We ran HSEsol on the Pt2Pd8Bi(100) surface (C2/m) (t_film = 20.7 Å) and found that its calculated bandgap is 0.00 eV.
When the Sc4IrBi2(101) surface (I4/mcm) (t_film = 12.3 Å) is calculated with HSE12, the work function φ is 3.60 eV.
We ran r2SCAN+rVV10 on a Sn substitutional on W in hP12-WB2 (P6_3/mmc) (1 of 16 replaced) and found that its density of electronic states g(E) within roughly 0.4 eV on either side of the Fermi level is 0.272 states/eV per atom.
We ran DFT (PBEsol) on the FeCoPdNi(110) surface (P4mm) (t_film = 5.4 Å) and found that its γ_surf is 2.33 J m⁻².
When a Hf substitutional on vanadium in VRu2Zn (P4/mmm) (12.5% Hf substitution) is calculated with r2SCAN+SOC, the density of electronic states g(E) within roughly 0.4 eV on either side of the Fermi level is 0.691 states/eV per atom.
We ran TASK on the YMoN3(100) surface (Ama2) (t_film = 7.4 Å) and found that its electron affinity is 1.87 eV.
We ran r2SCAN meta-GGA on the LaPdMnGe2(100) surface (I-4m2) (t_film = 6.4 Å) and found that its density of electronic states g(E) within roughly 0.2 eV on either side of the Fermi level is 0.468 states/eV per atom, its spin polarization ratio near the Fermi energy is 26.22 % and its maximum local spin moment is 3.895 μ_B.
We ran DFT (PBEsol) on BaNiGe (Pnma) and found that its heat of formation is -0.52 eV/atom.
When a Ge substitutional on O (site 4 of 5) in α-SrSiO3 (C2/c) (1 of 18 replaced) is calculated with WC, the total magnetic moment per cell is 2 μ_B and the maximum local spin moment is 1.179 μ_B.
When Mn3Au4 (I4/mmm) is calculated with r2SCAN meta-GGA (remark: not the ground state), the density of electronic states g(E) within roughly 0.2 eV on either side of the Fermi level is 0.283 states/eV per atom, the spin polarization ratio near the Fermi energy is -5.78 %, the G_Hill is 28.16 GPa, the VRH Young's modulus is 78.22 GPa, the elastic stiffness c11 is 127.1 GPa and the elastic stiffness c12 is 123.3 GPa.
When the (11-20) surface of MgCdHg2Te4 (R3m) (6.9 Å film) is calculated with r2SCAN+SOC (remark: doubtful: it includes the strain energy of another functional's geometry), the γ_surf is 0.25 J m⁻².
When CaPd2Au4 (I4/mmm) is calculated with PET-MAD-S 1.6 (machine-learned potential), the cell volume per atom is 18.7 Å^3/atom.
We ran HISS on the (11-20) surface of Ba2Ag2AsSb (P-6m2) (9.4 Å film) and found that its E_vac − E_VBM is 3.86 eV.
We ran DFT-LDA on the V2HfMoO8(100) surface (Cmm2) (t_film = 9.8 Å) (remark: doubtful: it includes the strain energy of another functional's geometry) and found that its γ_surf is 1.22 J m⁻².
When an I substitutional on Se (6-fold site) in Sb2Se2Te (R3m) (1 of 14 replaced) is calculated with r2SCAN+D3(BJ), the energy of substitution is 0.71 eV.
When the (100) surface of Hf2ZrN (Pnna) (11.1 Å film) is calculated with PET-MAD-S 1.6 (machine-learned potential), the γ_surf is 2.65 J m⁻².
We ran PET-MAD-S 1.6 (machine-learned potential) on the ordered Ga0.4Al0.6Sb(100) surface (I-4m2) (t_film = 6.5 Å) and found that its γ_surf is 0.64 J m⁻².
We ran r2SCAN meta-GGA on Na substituting for Zr (8-fold site) in Zr5CuSb3 (P63/mcm) (1 in 20) and found that its cell parameter a is 8.612 Å, its length of lattice vector c is 5.843 Å, its mean dopant-site bond length (CN = 8) is 3.028 Å and its change in cell volume per atom is 0.372 %.
When HfTa2Co4Ge2Si2 (Immm) is calculated with HSE06 hybrid DFT (remark: doubtful: it includes the strain energy of another functional's geometry), the energy relative to the composition-weighted average of Ta3Co4Ge2Si2 and Hf3Co4Ge2Si2 in their Immm forms is -17.48 meV/atom.
We ran mBEEF on a Ge substitutional on Al (site 2 of 3) in InGaAl3P5 (P1) (1 of 12 replaced) and found that its calculated widest gap in the density of states around EF is 1.836 eV and its calculated gap between the highest occupied and lowest unoccupied levels is 0.000 eV.
When the (100) surface of SrYSe2F (P4/nmm) (4.1 Å film) is calculated with DFT (PBEsol), the γ_surf is 0.53 J m⁻².
When an ultrathin sheet of ordered Cd0.5Hg0.5Te (P2_1/c) (2 layers thick) is calculated with HSE06+D3(BJ), the calculated bandgap is 1.49 eV.
When a (010) film of La5FeAg2 (about 12 Å thick (on the ordered crystal's own axes), with Ce for the outermost La) is calculated with r2SCAN meta-GGA, the calculated bandgap is 0.00 eV.
We ran r2SCAN meta-GGA on Ti4Nb3 (P2_1/m) and found that its cell parameter a is 7.316 Å, its length of lattice vector b is 4.501 Å and its length of lattice vector c is 8.106 Å.
When Sc4GaC2Bi (P-6m2) is calculated with r2SCAN meta-GGA, the calculated bandgap is 0.00 eV.
We ran HSE06 hybrid DFT on Sc3SiSe2 (Immm) and found that its heat of formation is -1.53 eV/atom.
We ran r2SCAN meta-GGA on a neutral In vacancy (site 2 of 5) in ordered In0.625Al0.375As (Pm) (32-atom supercell) and found that its mean outward NN displacement Δr around the defect is -0.183 Å and its maximum displacement of a host atom from its unrelaxed position is 0.405 Å.
We ran r2SCAN+D3(BJ)-ATM on a Hg substitutional on Zn (site 1 of 2) in HfAu5Zn4 (P4/mmm) (1 of 16 replaced) and found that its energy of substitution is 0.77 eV.
We ran revTPSS on a Pb substitutional on Mg in MgCu5 (F-43m) (1 of 4 replaced) (remark: doubtful: it includes the strain energy of another functional's geometry) and found that its energy of substitution is 0.83 eV.
When HfMnIr2 (Fm-3m) is calculated with r2SCAN meta-GGA, the density of electronic states g(E) within roughly 0.2 eV on either side of the Fermi level is 0.228 states/eV per atom, the mean Fermi speed is 4.481 10⁵ m/s, the spin polarization ratio near the Fermi energy is 74.34 % and the maximum local spin moment is 4.158 μ_B.
We ran HSE06 hybrid DFT on an In substitutional on Ge in La2Rh3Ge (R-3m) (1 of 4 replaced) and found that its density of electronic states g(E) within roughly 0.4 eV on either side of the Fermi level is 0.390 states/eV per atom.
When a neutral Al vacancy (next to 8 Ru) in Ru2RhAl3 (P4/mmm) (24 atoms per supercell, pure elements as reference) is calculated with MACE-MPA-0 (machine-learned potential), the ΔEf is 4.06 eV.